{"formula": "C", "sg": "Fd-3m", "case": "interstitial Mo, neutral", "xc": "GGA-PBEsol", "remark": "from a small supercell, whose images affect the defect strongly", "smallest eigenvalue of the on-site force-constant matrix of Mo [eV/Å²]": 57.7, "middle eigenvalue of the on-site force-constant matrix of Mo [eV/Å²]": 65.8, "maximum principal value of the onsite force-constant tensor Φii of the molybdenum atom [eV/Å²]": 76.0}
{"formula": "zincblende gallium monophosphide", "case": "Mo_Ga center, charge +1, 2 unpaired electrons", "xc": "HSE", "remark": "from a small supercell, whose images affect the defect strongly", "Mo self-force constant (same in all directions) [eV/Å²]": 16.4}
{"formula": "zincblende aluminum monophosphide", "case": "Mo_Al center, charge +1, 2 unpaired electrons", "xc": "GGA-PBEsol", "Mo self-force constant (same in all directions) [eV/Å²]": 16.3}
{"formula": "zincblende gallium monoarsenide", "sg": "F-43m", "case": "Mo_Ga center, charge +1, 2 unpaired electrons", "xc": "HSE", "remark": "from a small supercell, whose images affect the defect strongly", "Mo self-force constant (same in all directions) [eV/Å²]": 14.4}
{"formula": "baddeleyite-type hafnium(IV) oxide", "case": "Mo_Hf center, charge +2", "xc": "GGA-PBEsol", "smallest eigenvalue of the on-site force-constant matrix of Mo [eV/Å²]": 31.0, "middle eigenvalue of the on-site force-constant matrix of Mo [eV/Å²]": 32.5, "maximum principal value of the onsite force-constant tensor Φii of the molybdenum atom [eV/Å²]": 35.3}
{"formula": "4H-carborundum", "case": "Mo_C center, 4H polytype, hexagonal (h) C site, charge +2, Mo relaxed off the site, like an interstitial beside a vacancy", "xc": "GGA-PBEsol", "remark": "from a small supercell, whose images affect the defect strongly", "smallest eigenvalue of the on-site force-constant matrix of Mo [eV/Å²]": 19.9, "middle eigenvalue of the on-site force-constant matrix of Mo [eV/Å²]": 37.5, "maximum principal value of the onsite force-constant tensor Φii of the molybdenum atom [eV/Å²]": 38.1}
{"formula": "wurtzite gallium mononitride", "case": "Mo_Ga center, charge +3", "xc": "HSE", "remark": "from a small supercell, whose images affect the defect strongly", "smallest eigenvalue of the on-site force-constant matrix of Mo [eV/Å²]": 41.3, "middle eigenvalue of the on-site force-constant matrix of Mo [eV/Å²]": 44.8, "maximum principal value of the onsite force-constant tensor Φii of the molybdenum atom [eV/Å²]": 44.8}
{"formula": "zincblende boron monophosphide", "sg": "F-43m", "case": "Mo_B center, charge -1", "xc": "HSE", "remark": "from a small supercell, whose images affect the defect strongly", "Mo self-force constant (same in all directions) [eV/Å²]": 29.6}
{"formula": "zincblende aluminium arsenide", "sg": "F-43m", "case": "Mo_Al center, charge +1, 2 unpaired electrons", "xc": "r²SCAN", "Mo self-force constant (same in all directions) [eV/Å²]": 14.3}
{"formula": "B4 zinc monoxide", "case": "Mo_Zn center, charge +4", "xc": "HSE", "remark": "rough, as an atom is too loosely held to be harmonic", "smallest eigenvalue of the on-site force-constant matrix of Mo [eV/Å²]": 53.4, "middle eigenvalue of the on-site force-constant matrix of Mo [eV/Å²]": 59.0, "maximum principal value of the onsite force-constant tensor Φii of the molybdenum atom [eV/Å²]": 59.0}
{"formula": "c-elemental silicon", "case": "Mo_i center, neutral", "xc": "GGA-PBEsol", "remark": "from a small supercell, whose images affect the defect strongly", "Mo self-force constant (same in all directions) [eV/Å²]": 15.1}